Simulation summary

NiPtAg2O4 (space group P2/m), -3% uniaxial strain along [010] / r2SCAN (remark: without LO-TO splitting) / highest optical phonon frequency at Γ 669 cm⁻¹
MgNiP (space group P-6m2) / PBEsol (remark: without LO-TO splitting) / highest optical phonon frequency at Γ 412 cm⁻¹
Bi4SeTe5 (space group R-3m), -0.8% uniaxial strain along [1-100] / r2SCAN+rVV10 (remark: without LO-TO splitting) / highest optical phonon frequency at Γ 154 cm⁻¹
CdGeN2 (space group I-42d) / SevenNet-l3i5 (machine-learned potential) (remark: without LO-TO splitting) / highest optical phonon frequency at Γ 697 cm⁻¹
Mg2Cd3ZnS6 (space group C222) / PET-OMAD-S (machine-learned potential) (remark: without LO-TO splitting) / highest optical phonon frequency at Γ 357 cm⁻¹
In2BiSbS6 (space group #31), (100)-plane biaxial strain: +1.5% / MACE-MPA-0 (machine-learned potential) (remark: without LO-TO splitting) / highest optical phonon frequency at Γ 331 cm⁻¹
Ti2IrB2 (space group P4/mbm) / PBEsol (remark: without LO-TO splitting) / highest optical phonon frequency at Γ 716 cm⁻¹
chalcopyrite zinc silicon nitride, (110)-plane biaxial strain: +3% / HSE06 (remark: without LO-TO splitting) / highest optical phonon frequency at Γ 865 cm⁻¹
ordered RhBiSe0.75S0.25 (space group #146) / r2SCAN (remark: without LO-TO splitting) / highest optical phonon frequency at Γ 290 cm⁻¹
CaYCuSe3 (space group #63) / PET-OMat-S (machine-learned potential) (remark: without LO-TO splitting) / highest optical phonon frequency at Γ 208 cm⁻¹
ordered SnS0.6Se0.4 (space group #166) / PBEsol (remark: without LO-TO splitting) / highest optical phonon frequency at Γ 222 cm⁻¹
Nb5W (space group Cmmm) / PET-OMat-S (machine-learned potential) (remark: without LO-TO splitting) / highest optical phonon frequency at Γ 227 cm⁻¹
Y2S2Te (space group P-3m1) / r2SCAN (remark: without LO-TO splitting) / highest optical phonon frequency at Γ 288 cm⁻¹
Mn2FeAl (space group P4/mmm) / HISS (remark: doubtful: it relaxed to a cell whose proportions differ from the given one's by over 8%; without LO-TO splitting) / highest optical phonon frequency at Γ 301 cm⁻¹
ordered BeS0.5Te0.5 (space group #122), (001)-plane biaxial strain: +3.6% / r2SCAN (remark: without LO-TO splitting) / highest optical phonon frequency at Γ 557 cm⁻¹
Sn3SeS5 (space group #146), -0.75% axial strain in the [11-20] direction / rVV10 (remark: without LO-TO splitting) / highest optical phonon frequency at Γ 306 cm⁻¹